DFT results

| crystal | symmetry | case | method | remark | result |
|---|---|---|---|---|---|
| RbCuS | Cmcm | - | r2SCAN+D4 | - | lowest ω_opt(Γ) (< 0 if imaginary) 44.31 1/cm; direction-averaged optical dielectric constant 3.512; long-wavelength refractive index n∞ averaged over polarisation directions 1.874 |
| Na₂LiSe₃ | Cm | - | DFT (PBEsol) | doubtful | total (electronic + ionic) dielectric constant 12.7 |
| ordered Sb₀.₅As₀.₅Bi₃ | R3m | - | DFT (PBEsol) | - | lowest ω_opt(Γ) (< 0 if imaginary) 25.23 1/cm |
| Zn2SeTe | R3m | +1% biaxial strain in the (0001) plane | DFT (PBEsol) | - | lowest ω_opt(Γ) (< 0 if imaginary) 45.46 1/cm |
| Au₂AgIn₂Sn | P4̄m2 | -2.25% (001) biaxial strain, out-of-plane dimension fixed | DFT (r2SCAN) | doubtful | ΔE vs. the undeformed cell 12.20 meV atom⁻¹ |
| ordered Ba₀.₇₅Sr₀.₂₅C₂ | C2 | [100]–[010] shear strain: +1.8% | DFT (r2SCAN) | - | computed Eg 2.50 eV |
| KAgMgSeS | P1̄ | - | PET-MAD-S 1.6 (machine-learned potential) | without LO-TO splitting | top zone-centre optical mode 366 1/cm |
| ordered AlP₀.₅As₀.₅ | Pmn2₁ | - | hybrid DFT (HSE06) | - | computed minimum direct band gap 2.097 eV |